Calculated properties

Task: estimate the RPBE result for C diffusion along the coincidence interface of Mo(110) with TiN(001) (matched at 12:10 surface cells, rotated by 26.2°, TiN strained by -1.9% and -4.1%) (remark: the same calculation in r2SCAN missed its lab check; an idealized interface).
Answer: migration activation energy Em of the C interstitial along [-111] 2.10 eV and migration activation energy Em of the C interstitial along [1-12] 2.10 eV

Q: What does DFT-r2SCAN give for carbon diffusion along the CSL heterointerface of Mo(110) and Ta-terminated TaN(0001) in the WC structure (matched at 15:14 surface cells, rotated by 0.4°, TaN strained by 1.4% and -0.7%) (remark: this method missed its lab check; an idealized interface)?
A: The migration activation energy Em of the C interstitial along [-111] is 2.93 eV and the migration activation energy Em of the C interstitial along [1-12] is 2.93 eV.

Task: estimate the DFT-PBEsol result for diffusion of C along the fcc Cu Σ5 (310)[001] symmetric tilt GB (remark: the same calculation in r2SCAN missed its lab check).
Answer: migration activation energy Em of the C interstitial along [001] 0.77 eV and migration activation energy Em of the C interstitial along [1-30] 1.14 eV